MoTlLiF6 (C2) by r2SCAN+U -> electron effective mass along an axis tilted 4 degrees from [101] 4.8 m₀
AlNi4Y4 (C2/m) by r2SCAN meta-GGA (remark: metallic, and in good metals electrons carry most of the heat) -> bulk modulus divided by modulus of rigidity 4.32, P-wave velocity V_P 4.42 km s⁻¹, shear wave velocity 1.86 km s⁻¹, mean sound speed 2.10 km s⁻¹, T_Debye 233 K, minimal lattice thermal conductivity (k_min) 0.63 W/mK